| Formula | Space group | Case | Method | Remark | Result |
|---|---|---|---|---|---|
| monoclinic ZrO2 | P21/c | In on Zr's site, in its lowest form at each charge | r2SCAN | not checked against measurements | relaxation volume for q = -1, EF at the VBM 3.5 Å3; relaxation volume for q = -1, EF at the CBM 3.4 Å3; slope of defect formation energy vs. (001) biaxial tensile strain, charge state -1, Fermi level at VBM -62 meV/%; linear coefficient of E_f(ε) for uniaxial stress in the [100] direction, ε > 0 in tension, charge state -1, εF at the VBM -49 meV/% |
| dissociative ionization of gaseous C₂F₅ into C₂F₄ + F⁺ + 2 e⁻ by electron impact | - | parent molecule: pentafluoroethyl radical | ωB97M-V//ωB97X-D3(BJ) | not checked against measurements | thermodynamic threshold energy at 0 K 20.54 eV |
| GaP | - | Mo_Ga center | r2SCAN with HSE06 band edges | - | ZPL position for electron capture by a center of charge +1 1.31 eV; Franck–Condon shift for electron capture at charge +1 0.15 eV; mean phonon energy Eph for capture of an electron by the +1 charge state 32 meV; lower bound on the Huang–Rhys factor S for electron capture in charge state +1 4.8; configuration-coordinate crossing-point barrier for electron capture by the +1 charge state 2.15 eV; PL band width W(300 K) for electron capture by the +1 state 0.22 eV |
| gaseous CpH | - | 10 Pa in 100 Pa N₂ | unimolecular rate theory on ωB97M-V//PBE0-D3(BJ) | this method missed its lab check on main-group rates; faster routes may be missing | log10 of the upper limit to the total single-step unimolecular decomposition rate in s⁻¹ at 100 °C -30.6; log10 of the upper limit to the total single-step unimolecular decomposition rate in s⁻¹ at 200 °C -20.5; log10 of the upper limit to the total single-step unimolecular decomposition rate in s⁻¹ at 300 °C -13.9; log10 of the upper limit to the total single-step unimolecular decomposition rate in s⁻¹ at 400 °C -9.3; lower-limit temperature for total one-step unimolecular decomposition at 0.01 s⁻¹ 655 °C |
| wurtzite InN | P63mc | vanadium (V, which isn't a vacancy) on In's site, with the pure elements as reservoirs | r2SCAN with HSE06 band edges | an unsure finite-size correction; not checked against measurements | formation energy ΔEf with the Fermi level at the center of the bandgap -3.92 eV; preferred defect charge q with the electron chemical potential at mid-gap 2 e |
| the reaction RuOF4* + Si* → RuOF3* + SiF* on Ru(0001) | - | - | optB88-vdW//rev-vdW-DF2 | the same calculation in rev-vdW-DF2 missed its lab check | reaction barrier referenced to the separately adsorbed reactants 0.41 eV |
| InP | - | Y_In center, electrically neutral, 1x10^20 defects/cc | HSE06 (partly with r2SCAN force constants) + T-matrix and Boltzmann transport | the same calculation in r2SCAN missed its lab check | lattice thermal conductivity reduction at room temperature 57 %; increase in inverse thermal conductivity at room temperature 19 m K/kW |
| amorphous HfO2 with 6.7 OH per nm², carrying the product of MoCl5 → MoCl4* + Cl* | - | reaction MoCl4* + H2 → MoHCl3* + HCl, 1.19 nm² cell | r2SCAN+rVV10 | one patch of a glass that a learned potential made | H–Cl separation at the saddle point for the bond that forms 1.60 Å; Mo–H separation at the saddle point for the bond that forms 1.86 Å; H-H distance at the transition state, for a bond that the reaction breaks 0.94 Å; dTS(Mo–Cl) of the bond cleaved in the reaction 3.16 Å; lower bound on the imaginary frequency along the reaction coordinate at the transition state 200 1/cm; ΔE_ZPE of the transition state with respect to the isolated reactants 0.11 eV |
| non-crystalline In–Ga–Zn oxide with [In]:[Ga]:[Zn] = 3:2:1 | - | In atom (bonded to 5 O at 2.06 to 2.44 Å), sample 2, generated by quenching, no defect introduced | LAK on r2SCAN geometries | such values missed their lab check, which had only other elements; a learned potential made the glass; the sign means little, as η is near 1 | quadrupole coupling constant C_Q of ¹¹⁵In 204 MHz |
| abstraction MoCl₅(g) + H(g) → MoCl₄(g) + HCl(g) | - | - | r2SCAN-D4//ωB97X-D3(BJ) | the same calculation in ωB97M-V missed its lab check on transition metals' reaction enthalpies | 298 K reaction enthalpy -224.1 kJ/mol |
| non-crystalline In–Ga–Zn oxide with [In]:[Ga]:[Zn] = 1:3:2 | - | O atom (bonded to 1 In, 1 Ga and 1 Zn; 3.07 Å from the defect) at an O vacancy holding one H (charge +1; as H on metal; the missing O was bonded to 1 In, 1 Ga and 1 Zn; nearest metals Zn at 1.7 Å, Ga at 2.0 Å, In at 2.6 Å, Ga at 3.1 Å and Ga at 3.2 Å) | r2SCAN | such values missed their lab check; a learned potential made the glass | C_Q(¹⁷O) 5.05 MHz; EFG asymmetry parameter η 0.51 |
| alpha-GeTe | - | Si_Te center, μi = μi(pure element) for every species | r2SCAN+rVV10 with HSE06 band edges | not checked against measurements | formation energy ΔEf with the Fermi level at the center of the bandgap 1.06 eV; preferred defect charge q with the electron chemical potential at mid-gap -2 e |
| gas-phase dissociative electron attachment e⁻ + Rh(acac)(CO) → Rh(CO) + acac⁻ | - | acac: acetylacetonato | PBE0-D3(BJ)//ωB97X-D3(BJ) | not checked against measurements | thermodynamic threshold energy at 0 K 0.73 eV |
| the gas-phase ion-pair formation e⁻ + ZrCl2(OtBu) → ZrCl2⁻ + OtBu⁺ (rearranged) + e⁻ | - | - | ωB97M-V//ωB97X-D3(BJ) | not checked against measurements | thermodynamic threshold energy at 0 K 9.67 eV |
| breaking of the Si-N bond by HF₂⁻(aq) in SiN_x modeled as the cluster Si(OH)F₂-NHSiH₃ | - | 3 additional explicit water molecules, 1 M etchant, associative mechanism | ωB97M-V/SMD//B3LYP-D4 | this method missed its lab check; ωB97M-V's Si-N barriers are far below those from measured etch rates | maximum Gibbs energy rise from the reactants or any minimum to a later transition state at 25 °C 20.2 kJ/mol; base-10 logarithm of the per-bond Eyring rate in s⁻¹ at 25 °C and an etchant concentration of 1 mol L⁻¹ 9.3; decimal logarithm of the second-order Eyring rate coefficient per bond in dm³ mol⁻¹ s⁻¹ at 25 °C and infinite dilution 9.3 |
| polar orthorhombic (Pca21) ZrO₂ with Ga on 6.25% of the cation sites and Nb on 6.25% of the cation sites | - | zero external stress, random alloy modelled by one Zr₂₈Ga₂Nb₂O₆₄ SQS | LDA | not checked against measurements | cell parameter a 5.211 Å; b 4.988 Å; cell length c 5.013 Å |